DFT results

Crystal & System & Method & Remark & ¹⁷O A_iso [MHz] & ¹⁷O axial hyperfine parameter b with A∥ = a + 2b [MHz] \\
\hline
m-O2Zr & La_Zr defect, charge +2, spin 3/2, about C1 symmetry, nucleus: O with 1 O at 2.10 Å and 4 Zr at 2.22 to 2.45 Å, 7.07 Å from the atom with the most spin & r2SCAN on HSE06 geometries & a lower, rearranged state exists; in a test radical the isotropic part was over 25% off the all-electron value & -30.4 & -23.1 \\